First-principles data

We ran v2-sregTM on PbGe4 (space group Imm2, orthorhombic) and found that its density of states within about 0.4 eV of the Fermi level is 0.098 states/eV per atom.

When a neutral Cu vacancy in CuS2 (space group Pa-3) (24-atom cell, S-rich) is calculated with DFT (LDA) (remark: doubtful: it includes the strain energy of another functional's geometry), the formation energy is 0.27 eV.

When a two-dimensional crystal of ReWSe3S is calculated with DFT (r2SCAN) (remark: doubtful: the cell and its end members may not have kept one structure), the energy of mixing from WReS4 and WReSe4 as such sheets is 14.00 meV/atom.

When Cu2AuPd2 (space group C2/m, monoclinic) is calculated with DFT (r2SCAN), the formation energy is -0.12 eV/atom.

We ran hybrid DFT (HSE06) on ZnZr2O (space group Cmcm, orthorhombic) and found that its calculated band gap is 0.00 eV.

When the Tl_In defect (site 2 of 2) in In3RhMg12 (space group P4/mmm, tetragonal) (1/6 substitution) is calculated with TM, the density of states within about 0.4 eV of the Fermi level is 0.440 states/eV per atom.

When the Ni_Mn defect in Fe2MnTi3 (space group P4/mmm, tetragonal) (1/4 substitution) is calculated with r2SCAN+rVV10, the density of states within about 0.4 eV of the Fermi level is 0.408 states/eV per atom, the net spin moment of the cell is 0.001 μB and the largest spin moment on one atom is 0.000 μB.

We ran OFR2 on a neutral Pb-on-Te antisite in Pb4S3Te (space group Amm2) (32-atom cell) (remark: doubtful: the moment doesn't fit the electron count, so bands are partly filled on this k-mesh) and found that its calculated gap between filled and empty levels is 0.000 eV.

When AlCu2Ni (space group I-4m2, tetragonal) is calculated with DFT (LDA), the bulk modulus is 189 GPa.

When Hf2Nb2Ta3TiC8 (space group P1) is calculated with MACE-MPA-0 (machine-learned potential), the shear modulus (Hill average) is 214.4 GPa, the Young's modulus (Hill average) is 526.8 GPa, the highest zone-centre vibration of the computed cell is 713.2 cm⁻¹, the energy of mixing from HfNbTi2C4 and HfNbTa2C4 in the C2/m structure is -12.69 meV/atom, the Poisson's ratio (Hill average) is 0.229 and the longitudinal speed of sound in a polycrystal is 7.382 km/s.

When the NiTi2 (001) surface (space group I4/mmm, tetragonal) (d_slab = 14.4 Å) is calculated with r2SCAN+rVV10, the work function is 4.02 eV.

We ran rev-vdW-DF2 on the C_B defect in Ir2SrB2 (space group Fddd, orthorhombic) (1/12 substitution) and found that its density of states within about 0.4 eV of the Fermi level is 0.214 states/eV per atom.

When PbSr3NaB3N6 (space group R-3m, rhombohedral) is calculated with SCAN (remark: doubtful: it includes the strain energy of another functional's geometry), the energy of mixing from NaSr4B3N6 and NaPb4B3N6 in the Im-3m structure is -8.763 meV/atom.

When the Ti_Cu defect in chalcopyrite copper indium telluride (1/8 substitution) is calculated with DFT (PBEsol) (remark: doubtful: the moment doesn't fit the electron count, so bands are partly filled on this k-mesh), the net spin moment of the cell is 2.185 μB and the largest spin moment on one atom is 1.215 μB.

Experiment gives VO2 (P21/c) a density of 4.65 g/cm³. When vanadium dioxide (space group I41/amd, tetragonal) is calculated with DFT (r2SCAN), the lattice constant a is 3.776 Å, the lattice constant c is 9.105 Å, the density is 4.244 g/cm³, the mean distance to the nearest neighbour is 1.897 Å and the mean distance from V to its 6 nearest neighbours is 1.916 Å.

When the Cd_Au defect (10-fold site) in SnCu2Au2 (space group I4mm, tetragonal) (1/10 substitution) is calculated with DFT (r2SCAN), the density of states within about 0.4 eV of the Fermi level is 0.284 states/eV per atom.